Simulation summary

Task: estimate the GFN1-xTB (tight binding) result for C3Ge3Si5Sn in Cm, monoclinic.
Answer: density of states within about 0.4 eV of the Fermi energy 0.117 states/eV per atom and ΔH_mix relative to SnSi5Ge6 (Cm) and SnSi5C6 (Cm) 166.9 meV atom⁻¹

Task: estimate the GGA-PBE result for CoNi3Si8 (cobalt nickel silicide) in R-3m, rhombohedral.
Answer: density of states within about 0.4 eV of the Fermi energy 0.228 states/eV per atom